## SrIn₂P₂ (R3̄m)
optB88-vdW results
calculated gap between filled and empty levels: 0.090 eV

## Ta7NbC4 (P3m1), B substituting for C (site 4 of 4), 25% B
r2SCAN results
calculated gap between filled and empty levels: 0.000 eV

## Se₂F (P1), Cl on the Se site (Cl_Se) (site 4 of 4), 12.5% Cl substitution
TASK results
calculated gap between filled and empty levels: 0.000 eV

## LiBa₂GaS₄ (P2₁/m), As on the S site (As_S) (site 1 of 3), substitution level 1/16
PBEsol results
calculated gap between filled and empty levels: 0.263 eV

## Cd₂HgZnTe₄ (Amm2), Bi on the Te site (Bi_Te) (next to 2 Cd and 2 Hg), substitution level 1/16
HSE06 results
calculated gap between filled and empty levels: 0.000 eV

## La2Sn2O7 (Fd-3m), Fe substituting for Sn, 1 in 8
DD-RSH-CAM results
calculated gap between filled and empty levels: 2.077 eV
net spin moment of the cell: 4 μB
largest spin moment on one atom: 4.133 μB

## In3AlAs4 (P-4m2), Zn substituting for In (site 1 of 2), 1 in 12
PBEsol results
calculated gap between filled and empty levels: 0.000 eV

## AgRhF₄ (Cmmm), Pd on the Rh site (Pd_Rh), 12.5% Pd substitution
HSE06 results
calculated gap between filled and empty levels: 1.148 eV
net spin moment of the cell: 1 μB
largest spin moment on one atom: 0.778 μB

## WMoSSe2Te (P3m1), Sb substituting for Se (site 2 of 4), 1 in 12
r²SCAN+D3(BJ) results
calculated gap between filled and empty levels: 0.000 eV

## In₃Ga₂AlAs₆ (Pmm2), neutral Al on the Ga site (Al_Ga), supercell size: 24 atoms
LDA results
calculated gap between filled and empty levels: 0.079 eV

## CsRbCdHgSb₂ (P3m1), Zn on the Hg site (Zn_Hg), substitution level 1/4
r²SCAN+D3(BJ)-ATM results
calculated gap between filled and empty levels: 0.000 eV

## α-SrGeP₂O₈, neutral P vacancy (V_P), supercell size: 48 atoms
DD-PBE0 results
calculated gap between filled and empty levels: 4.701 eV
net spin moment of the cell: 1 μB
largest spin moment on one atom: 0.816 μB

## Sn₆GeSi₅ (P3m1), neutral Sn vacancy (V_Sn) (site 4 of 6), supercell size: 36 atoms
r2SCAN results
calculated gap between filled and empty levels: 0.000 eV

## Na₂MoF₆ (P3̄1m), neutral native F interstitial (Fᵢ), supercell size: 27 atoms
r2SCAN results
remark: doubtful
calculated gap between filled and empty levels: 0.134 eV

## Cu₃VSe₂Te₂ (Cmm2), neutral Cu on the Te site (Cu_Te), supercell size: 32 atoms
HSE06 results
calculated gap between filled and empty levels: 1.092 eV
net spin moment of the cell: 1 μB
largest spin moment on one atom: 1.240 μB

## chalcopyrite copper indium telluride, Au on the In site (Au_In), substitution level 1/8
LDA results
calculated gap between filled and empty levels: 0.000 eV